DFT results

* CH₃CHCHC(CH₃)O_ads → CH₃CCHC(CH₃)O_ads + H_ads on aluminum-terminated NiAl(100): harmonic transition-state theory on r²SCAN+rVV10//rev-vdW-DF2 (remark: the same calculation in rev-vdW-DF2 missed its lab check on barriers) decadic logarithm of the forward rate coefficient in s⁻¹ at 200 °C 0.9, decadic logarithm of the forward rate coefficient in s⁻¹ at 300 °C 3.1, decadic logarithm of the forward rate coefficient in s⁻¹ at 400 °C 4.7, log10 of the backward rate constant in site⁻¹ s⁻¹ at 300 °C and unit coverages 2.3, log10 of the reactive sticking probability at 300 °C 0.0
* SiO₂ on pseudomorphic Si₀.₅Ge₀.₅(001) with the in-plane lattice constant of Si, Si dangling bond (backed by two Si and one Ge, a centre of the Pb family) near the interface, 0.9 Å into the Si0.5Ge0.5 from interface 1, total charge 0, reaction: Si• + HCl → Si-Cl + H: RPBE (remark: one path at one site in one model; a route with other bond changes is lower; the released atom ends up bonded, not free; not checked against measurements) TS energy referenced to the separated reactants, neutral dangling bond and gas-phase HCl 1.74 eV